First-principles data

MnPtO4 in C2/m | rev-vdW-DF2 | volume 11.3 A^3/atom
CuAgGa$_2$Se$_4$ in No. 42 | PET-OMAD-S (machine-learned potential) | volume 22.9 A^3/atom
Ca4Ni4AlCd in Pmmm | PET-OMat-S (machine-learned potential) | volume 20.4 A^3/atom
Hf2Sn in I4/mcm | DFT (r2SCAN) | volume 22.0 A^3/atom